Simulation summary

I4/mmm VNi3(112)/P63/mmc C(0001) / r2SCAN+rVV10 / work of interfacial separation 0.868 J m⁻² / closest atomic contact across the interface 2.07 Å / ΔΦ (VNi3 relative to C) 0.927 eV
CuZn(110) on Al2O3(100) (β-gallia structure) / r2SCAN+rVV10 (remark: this method failed a lab check: a work of adhesion's change between two substrates) / work of separation (WoS) 0.450 J m⁻² / work of adhesion Wad (at most 2γ_metal) 0.446 J m⁻² / Young contact angle θY 136 °